Simulation summary

Calculations on InNa6Br8 (Fm-3m) with r2SCAN+rVV10 shifted to the HSE06 gap yield an optical absorption coefficient for vertical transitions at a wavelength of 589 nm of 0.00 per μm and a theoretical maximum power conversion efficiency of a 0.5 μm thick solar cell from direct absorption of 3.8 %.